When the reaction SiH4 → SiH3* + H* (opening one of the surface's Si-O bonds) on dried amorphous SiO₂ surface exposing strained Si sites (free OH density 1.4 nm⁻²) (1.45 nm² slab cell, gas phase at 10 Pa) is calculated with transition-state theory on HSE06-D3(BJ)//r2SCAN+rVV10 (remark: r2SCAN+rVV10 missed its lab check on sticking probabilities; one patch of a glass that a learned potential made; the slab has a lower form), the kB T² d ln k/dT for the reaction from the adsorbed state at 250 °C is 0.39 eV, the log10 k_fwd (k_fwd in s⁻¹, adsorbed reactant) at 250 °C is 7.2, the common logarithm of the rate coefficient for the reverse process (per second) at 250 °C is -1.3 and the log10 of the forward turnover frequency in s⁻¹ at 250 °C, neglecting the reverse reaction is 0.7.